First-principles data

Within G0W0@ωB97X-D3(BJ)//ωB97X-D3(BJ), gaseous AsF2Br (name: bromodifluoroarsine) (remark: not checked against measurements) is found to have a binding energy of occupied level 9 (counted from the highest, with levels of like energy grouped) of 21.1 eV, a binding energy of occupied level 10 (counted from the highest, with levels of like energy grouped) of 25.3 eV and a binding energy of occupied level 11 (counted from the highest, with levels of like energy grouped) of 37.2 eV.